Formula	System	Theory	Remark	Result
bare Si(100), with buckled dimers (p(2×2))	C atom (in C3H10NSi; bonded to 3 H and Si; one of 3 alike) of reacted SiMe3(NHSiMe3) (split into C3H9Si (on Si) and C3H10NSi (on Si)), coverage 0.85 per nm²	r²SCAN+rVV10	other products may be lower	r(C-H) 1.09 angstrom; r(C-Si) 1.87 angstrom; height above the topmost non-hydrogen atom of the adsorbate-free surface 3.4 angstrom
amorphous In-Ga-Zn oxide (In:Ga:Zn = 3:1:2)	H atom (of a hydroxyl; nearest O at 0.970 and 2.47 Å; its O has Zn at 2.02 Å (which has 4 O), In at 2.13 Å (5 O), In at 2.38 Å (5 O)) at interstitial H (charge +1; as a hydroxyl; nearest metals Zn at 2.5 Å, In at 2.5 Å, Zn at 2.7 Å, In at 2.8 Å and Ga at 3.5 Å)	HSE06 on r²SCAN geometries	such values missed their lab check, which had only other elements; a learned potential made the glass; includes a lasting rearrangement of the glass	C_Q (e²qQ/h) of ²H 0.288 MHz; asymmetry parameter of the nuclear quadrupole interaction 0.05